Computed values

SrIn2Ge2As2 in R-3m
functional: r2SCAN+rVV10
V/N: 26.5 Å³/atom